First-principles data

- Cr2MoSi6 (C222): HSE06 + spin-orbit coupling intrinsic S at 600 K 133 uV/K, intrinsic S at 900 K 181 uV/K
- Ag2Se3Si (P2_1/c): r2SCAN + spin-orbit coupling (remark: The undoped crystal's own electrons and holes change the coefficient by 10 μV/K or more up to 10¹⁸ per cm³ at 900 K, and the second set's often at heavier doping and lower temperature too. Those values hang on the gap, and on giving electrons and holes the same relaxation time. r2SCAN usually makes a gap too narrow. HSE06 gives these bands a gap of 1.68 eV) Seebeck coefficient α (undoped, direction of maximum σ, T = 600 K) -768 uV/K, intrinsic thermopower along the second most conductive direction at 600 K -743 uV/K, intrinsic thermopower along the third most conductive direction at 600 K -840 uV/K
- AlFeRuV (F-43m): HSE06 + spin-orbit coupling intrinsic S at 300 K -453 uV/K, intrinsic S at 600 K -229 uV/K, intrinsic S at 900 K -140 uV/K
- GaHf2Pt2Sb (I-42d): HSE06 + spin-orbit coupling Seebeck coefficient Sa of the undoped material at 600 K -26 uV/K